Calculated properties

At the DFT-LDA level, a (0001)-oriented trigonal YOF surface (18.8-Å-thick slab) shows an IP of 6.71 eV.
According to PBEsol+D3(BJ), a (110)-oriented rocksalt BaS surface (Fm-3m) (9.1-Å-thick slab) has an IP of 3.88 eV. In the lab, BaS (cubic, Fm-3m) shows an ionisation energy of 4.9 eV (298 K, photoelectric threshold).